Simulation summary

Al3Sc (space group Pm-3m), L12 structure, in tension along [211], other stresses relaxed / DFT-r2SCAN (remark: past the first instability in r2SCAN) / length of the most stretched Al–Sc bond at 17.5% tensile strain: 3.263 Å / length of the most stretched Al–Sc bond at 20% tensile strain: 3.318 Å / length of the most stretched Al–Sc bond at 22.5% tensile strain: 3.374 Å / length of the most stretched Al–Sc bond at 25% tensile strain: 3.430 Å / length of the most stretched Al–Sc bond at 27.5% tensile strain: 3.486 Å